Calculated properties

LAK on r2SCAN geometries gives an O atom (bonded to 1 In, 2 Ga and 1 Zn; 3.54 Å from the defect) at interstitial H (charge +1; as a hydroxyl; nearest metals Ga at 2.3 Å, Ga at 2.4 Å, Zn at 2.6 Å, Zn at 2.6 Å and Ga at 2.9 Å) in amorphous InGaZnO4 (remark: such values missed their lab check; a learned potential made the glass) a C_Q (e²qQ/h) of ¹⁷O of -3.35 MHz.